DFT results

the reaction SiH4* → SiH3* + H* on Mo(110) precovered with 7.1 F per nm², 1.12 nm² cell by harmonic transition-state theory on optB88-vdW//rev-vdW-DF2 (remark: the same calculation in rev-vdW-DF2 missed its lab check on clean surfaces' barriers; the layer rearranges into a higher form than its reference, and a lower one may exist) → log10 of the reactive sticking probability at 300 °C, assuming no blocking by the layer 0.0
reaction Ru(cymene)(chd)* → Ru(cyclo[C(C(CH3)2)CHCHC(CH3)CHCH])(chd)* + H* on Ru(0001) precovered with 5.0 H per nm², 1.59 nm² cell, chd: 1,3-cyclohexadiene, cymene: p-cymene by harmonic transition-state theory on optB88-vdW//rev-vdW-DF2 (remark: the same calculation in rev-vdW-DF2 missed its lab check on clean surfaces' barriers; the search may have missed a lower arrangement of the layer; any barrier to entering the layer is left out; may be too fast, as any rise to the separated fragments isn't counted) → log10 of the reactive sticking probability at 300 °C, assuming no blocking by the layer 0.0
reaction POF₃* → PF₃* + O* on Ir(111) precovered with 2.9 PF₃ per nm², cell cross-section 1.03 nm^2 by harmonic transition-state theory on optB88-vdW//rev-vdW-DF2 (remark: the same calculation in rev-vdW-DF2 missed its lab check on clean surfaces' barriers; any barrier to entering the layer is left out) → log10 of the reactive sticking probability at 300 °C, assuming no blocking by the layer -0.1
reaction Rh(acac)(cod)* → Rh(CH3C(O)CHC(CH2)O)(cod)* + H* on Rh(111) precovered with 10.2 Si per nm², 1.57 nm² cell, acac: acetylacetonate, cod: 1,5-cyclooctadiene by harmonic transition-state theory on optB88-vdW//rev-vdW-DF2 (remark: the same calculation in rev-vdW-DF2 missed its lab check on clean surfaces' barriers; the barrier may be far too high, as the path may not begin at the reactant's lowest pose; only an estimate, as no saddle converged; may be too fast, as any rise to the separated fragments isn't counted) → log10 of the reactive sticking coefficient at 300 °C 0.0